Simulation summary

scalar-relativistic r2SCAN run on an isolated pair of neutral Ni and Pt atoms, lowest electronic state found, positive if the Pt end is positive finished: dipole moment at a separation of 0.35 Å = 0.78 D, dipole moment at a separation of 0.4 Å = 2.12 D, dipole moment at a separation of 0.45 Å = 2.89 D, dipole moment at a separation of 0.5 Å = 3.14 D, dipole moment at a separation of 0.6 Å = 1.70 D, dipole moment at a separation of 0.7 Å = 1.85 D
PBE0-D3(BJ) run on gaseous Mg(acac)2(NH3), acac: acetylacetonato finished: μ = 2.70 D, HOMO eigenvalue = -6.16 eV, calculated HOMO–LUMO gap = 5.43 eV, zero-point correction = 692.7 kJ/mol, standard molar entropy at 298 K = 630 J/(mol K), strongest infrared absorption peak, harmonic wavenumber = 1663 cm^-1
rev-vdW-DF2 run on gaseous GaC8ClH19N, the monomer of Ga2(NEt2)2(tBu)2Cl2, from the crystal with space group P-1, 1 formula unit per primitive cell finished: μ = 3.06 D, lowest harmonic frequency ω_min = 19 cm^-1
PBE0-D3(BJ) run on gaseous WMe6 finished: μ = 1.41 D, HOMO eigenvalue = -6.98 eV, calculated HOMO–LUMO gap = 4.88 eV, zero-point correction = 569.4 kJ/mol, standard molar entropy at 298 K = 455 J/(mol K), strongest infrared absorption peak, harmonic wavenumber = 511 cm^-1
scalar-relativistic r2SCAN run on an isolated pair of neutral Ar and Au atoms, lowest electronic state found, positive if the Au end is positive finished: dipole moment at a separation of 0.7 Å = -1.36 D, dipole moment at a separation of 0.8 Å = -0.42 D, dipole moment at a separation of 0.9 Å = -0.12 D, dipole moment at a separation of 1 Å = -0.26 D, dipole moment at a separation of 1.1 Å = -0.60 D, dipole moment at a separation of 1.2 Å = -1.02 D
ωB97X-D3(BJ) run on gaseous Ir(hfac)(CO)2, hfac: hexafluoroacetylacetonate finished: μ = 0.32 D
scalar-relativistic r2SCAN run on an isolated pair of neutral F and W atoms, lowest electronic state found, positive if the W end is positive finished: dipole moment at a separation of 0.2 Å = -1.22 D, dipole moment at a separation of 0.25 Å = -1.93 D, dipole moment at a separation of 0.3 Å = -1.13 D, dipole moment at a separation of 0.35 Å = 1.47 D, dipole moment at a separation of 0.4 Å = 2.07 D, dipole moment at a separation of 0.45 Å = -1.49 D
scalar-relativistic r2SCAN run on two-atom system of uncharged S and Cd in free space, lowest electronic state found, positive if the Cd end is positive finished: dipole moment at a separation of 2 Å = 5.28 D, dipole moment at a separation of 2.2 Å = 5.83 D
scalar-relativistic r2SCAN run on two-atom system of uncharged He and Ta in free space, lowest electronic state found, positive if the Ta end is positive finished: dipole moment at a separation of 0.35 Å = 0.30 D, dipole moment at a separation of 0.4 Å = 0.27 D, dipole moment at a separation of 0.45 Å = 0.77 D, dipole moment at a separation of 0.5 Å = 0.93 D, dipole moment at a separation of 0.6 Å = 1.25 D, dipole moment at a separation of 0.7 Å = 1.47 D
rev-vdW-DF2 run on gaseous Sn(C8H15N2)2 (C8H15N2 has SMILES CC(C)(C)N=C1CCC[N-]1), from the crystal with space group P21/c, 4 formula units per primitive cell finished: μ = 1.86 D, mean bond length ⟨d(Sn–N)⟩ = 2.318 Å
ωB97M-V without VV10//ωB97X-D3(BJ) run on gaseous W(C6H6), name: (benzene)tungsten (remark: a ground state's spin is unsure) finished: dipole moment μ = 1.14 D
scalar-relativistic r2SCAN run on two-atom system of uncharged Cl and Tc in free space, lowest electronic state found, positive if the Tc end is positive finished: dipole moment at a separation of 0.6 Å = 3.49 D, dipole moment at a separation of 0.7 Å = 4.52 D, dipole moment at a separation of 0.8 Å = 2.96 D, dipole moment at a separation of 0.9 Å = 2.52 D, dipole moment at a separation of 1 Å = 1.87 D, dipole moment at a separation of 1.1 Å = 1.18 D